WTi2IrO8 (space group Cmm2) | r2SCAN | E_form: -2.5 eV/atom